First-principles data

* Fe2TiO5 (Cmc21): r2SCAN+U G 74 GPa, Young's modulus (Y) 195 GPa
* CeBaN2 (No. 194): DFT-r2SCAN G 44 GPa, Young's modulus (Y) 116 GPa
* cobalt rhodite (No. 62): r2SCAN+U G 70 GPa, Young's modulus (Y) 187 GPa
* niobium dioxide (No. 12): DFT-r2SCAN G 60 GPa, Young's modulus (Y) 161 GPa [experiment: NbO2 (tetragonal, I41/a): shear modulus 97.19 GPa (296 K, Hill average from single-crystal constants, ultrasonic pulse)]